| Crystal | Symmetry | Case | Theory | Remark | Result | experiment |
|---|---|---|---|---|---|---|
| low quartz (SiO2) | - | (0001) slab, slab thickness = 5.5 Å | PBE | - | electron affinity (EA) 4.92 eV | SiO2 (phase not stated): electron affinity = 0.9 eV |
| In2AsN | P-4m2 | - | PBE | - | highest Γ-point phonon frequency of the simulation cell 405.2 cm⁻¹; E_mix (ref. InAs and InN, both F-43m) 198.0 meV/atom | - |
| Sc3Y2N5 | I4/mmm | - | PBE | - | lattice parameter a 3.328 Å; c-axis lattice parameter 23.31 Å; volumetric mass density 4.925 g/cm^3; ⟨dNN⟩ 2.254 Å; minimum atomic pair distance r_min 2.191 Å | - |
| Pt | Fm-3m | - | PBEsol | - | DOS within ~0.4 eV of EF 1.488 states/eV per atom | - |
| gamma-TiCu (100) surface | - | slab thickness = 9.4 Å | PW91 | - | workfunction 3.06 eV | - |
| SnSi5C6 | P3m1 | Ga on the Si site (Ga_{Si}) (site 1 of 5), substituted fraction x = 1/15 | HSE06 | - | calculated largest energy gap near the Fermi level 1.725 eV; calculated highest occupied to lowest unoccupied eigenvalue gap 0.000 eV | - |
| Ga2NP (11-20) surface | P3m1 | slab thickness = 5.3 Å | PBEsol | - | electron affinity (EA) 4.40 eV | - |
| SnSi3 | R3 | neutral Si-on-Sn antisite (site 3 of 3), 24-atom cell, Si-rich | LAK | doubtful: it includes the strain energy of another functional's geometry | energy of formation 0.51 eV | - |